Simulation summary

Formula	Space group	Method	Remark	Result
GaTa$_{12}$Ge$_3$	Fm$\bar{3}$	LDA	doubtful: it includes the strain energy of another functional's geometry	formation energy from the elements -0.1 eV per atom
ordered Ge$_{0.5}$Si$_{0.5}$S$_2$	I$\bar{4}$	r2SCAN	-	density 2.731 g/cm³; average nearest-neighbor distance ⟨d$_{NN}$⟩ 2.148 Å; cell parameter a 5.610 Å; unit-cell edge length c 8.845 Å; average distance between S and its 2 nearest neighbours 2.182 Å
Zn$_2$GaScIn$_2$O$_8$	Pm	PBE	-	electron effective mass m* 0.24 m_e
In2NAs	P3m1	PBE	-	V/N 22 Å³/atom